DFT results

## α-PbO2-type SnO2 [Pbcn]
HSE results
formation energy: -1.67 eV per atom
measured: SnO2 (tetragonal, P42/mnm): formation enthalpy = -581 kJ/mol (293 K)

## Ga2 P4 Si1 Zn1 [No. 121]
r²SCAN results
formation energy: -0.46 eV per atom

## Al1 B2 Bi1 O6 [No. 5]
r²SCAN+rVV10 results
formation energy: -2.49 eV per atom

## Ba1 Cu2 Se3 Zn1 [No. 131]
r²SCAN+rVV10 results
formation energy: -0.84 eV per atom

## Cu1 Mn2 O5 [No. 15]
r²SCAN+U+rVV10 results
formation energy: -1.52 eV per atom

## ZnBe3Te4 [I-42m]
r²SCAN results
formation energy: -0.48 eV per atom

## BaGeN [P4/nmm]
r²SCAN results
formation energy: -0.59 eV per atom

## D0a MoNi3
r²SCAN results
formation energy: -0.05 eV per atom

## tetragonal silver indium sulfide
r²SCAN results
formation energy: -0.58 eV per atom

## Sb3 Se6 Y1 [No. 11]
r²SCAN+rVV10 results
formation energy: -0.72 eV per atom

## Pt1 Sr2 Zn3 [No. 69]
r²SCAN results
formation energy: -0.49 eV per atom

## Sc2C [R-3m], no spin
r²SCAN results
formation energy: -0.57 eV per atom

## double perovskite strontium zinc tungstate [No. 14]
r²SCAN+rVV10 results
formation energy: -2.77 eV per atom

## Ga5 O12 Sc3 [No. 8]
r²SCAN results
formation energy: -2.74 eV per atom

## Cu1 Pd6 Sb1 [No. 225]
r²SCAN results
formation energy: -0.24 eV per atom

## germanium ditelluride [No. 14]
r²SCAN+rVV10 results
formation energy: -0.02 eV per atom

## Sc5 Sn1 [No. 65]
r²SCAN results
formation energy: -0.30 eV per atom

## sodium iron trifluoride [No. 62]
r²SCAN+U results
formation energy: -2.72 eV per atom

## Ho1 O6 Ra2 Ta1 [No. 225]
r²SCAN results
formation energy: -3.43 eV per atom

## Sc5Se3 [Pnma]
r²SCAN results
formation energy: -1.24 eV per atom

## Cu2 Ti3 [No. 139]
r²SCAN results
formation energy: -0.07 eV per atom

## N6 Ti4 Y1 [No. 12]
r²SCAN results
formation energy: -1.64 eV per atom

## Ba1 Fe2 Si2 [No. 139]
r²SCAN results
formation energy: -0.22 eV per atom

## O4 Ti1 V2 [No. 65]
HSE results
formation energy: -2.80 eV per atom

## CeMoF6 [P312]
r²SCAN+U results
formation energy: -3.54 eV per atom

## Ge1 La2 Mg1 O6 [No. 14]
HSE results
formation energy: -2.95 eV per atom

## K1 O2 Sc1 [No. 166]
r²SCAN results
formation energy: -3.02 eV per atom

## NbPt3 [P21/m]
r²SCAN results
formation energy: -0.72 eV per atom

## Ag4 Ir3 Nb1 O32 S8 [No. 12]
r²SCANh results
formation energy: -1.21 eV per atom

## Cu1 In1 Mg1 Te3 [No. 20]
r²SCAN+rVV10 results
formation energy: -0.55 eV per atom

## Fe1 Mg1 Na1 O12 S3 [No. 161]
r²SCAN+U results
formation energy: -1.91 eV per atom

## Co1 Si2 Tm2 [No. 12]
r²SCAN results
formation energy: -0.80 eV per atom